Simulation summary

tetragonal Cs₂SeI₄ (I4/mmm, #139) was studied in HSE, where its lowest Γ-point phonon frequency excluding acoustic modes (imaginary reported as negative) equals 18.25 cm^-1.
Within HSE, tetragonal KLi₂CuO₂ (I4/mmm, #139) is found to have a calculated Eg of 4.05 eV.
rhombohedral LuNaSSe (R3̄m, #166) was studied in GGA-PBEsol, where its incompressibility equals 51 GPa.
Within MACE-MPA-0 (machine-learned potential), trigonal CsTiO₆Br (P312, #149) is found to have a lowest Γ-point phonon frequency excluding acoustic modes (imaginary reported as negative) of 24.23 cm^-1.
Within r²SCAN, hexagonal Sc₃PdGa₅ (P6̄2m, #189) is found to have a mean atomic volume of 17.4 Å^3/atom.
Al4BAs5 (R3m) was studied in SevenNet-0 (machine-learned potential), where its lowest Γ-point phonon frequency excluding acoustic modes (imaginary reported as negative) equals 50.92 cm^-1.
Ga5PAs4 (I-4m2) (-0.8% biaxial strain in the (001) plane) was studied in DD-RSH-CAM, where its calculated minimum direct band gap equals 1.657 eV. When GaP0.2As0.8 (alloy, F-43m) is measured, the band gap is 1.67 eV (polycrystal, 1e+17 carriers per cm³, 300 K, direct, electroreflectance).
tetragonal SnSi₂CGe₂ (I4̄m2, #119) was studied in MS-B86bl, where its E_f equals 0.44 eV/atom.
monoclinic CsScS₂ (C2/c, #15) was studied in GW (G0W0@HSE06), where its calculated minimum direct band gap equals 5.071 eV.
V2Mn3Al (Cmmm) (-0.8% uniaxial strain along [100]) was studied in r²SCAN (remark: doubtful), where its unit cell dimension a equals 4.211 angstrom, its length of lattice vector b equals 12.73 angstrom, its c equals 3.043 angstrom, its theoretical density equals 5.980 g/cm^3, its average distance from each atom to its closest neighbor equals 2.583 angstrom and its d_min(Mn–first shell) equals 2.568 angstrom.
hexagonal NiAu₂Sn₂ (P6̄m2, #187) was studied in DFT-LDA, where its average DOS within approximately ±0.2 eV of the Fermi level equals 0.382 states/eV per atom.
Within r²SCAN, rhombohedral PdAu₂Zn₂ (R3̄m, #166) (-0.5% equibiaxial strain in (0001)) is found to have a mean atomic volume of 15.4 Å^3/atom.
Within GGA-PBEsol, monoclinic In₅Sn (C2, #5) is found to have an average distance from the In site to its 12 nearest neighbors of 3.318 angstrom.
Within GGA-PBEsol, hexagonal TiPtGe (P6̄m2, #187) is found to have a lowest Γ-point phonon frequency excluding acoustic modes (imaginary reported as negative) of 92.82 cm^-1.
monoclinic Ga2S3 (Cc) was studied in r²SCAN, where its average bond length from Ga to its 4 closest atoms equals 2.293 angstrom.
tetragonal Rb₂LiOCl (P4/mmm, #123) was studied in HSE, where its calculated minimum direct band gap equals 3.611 eV.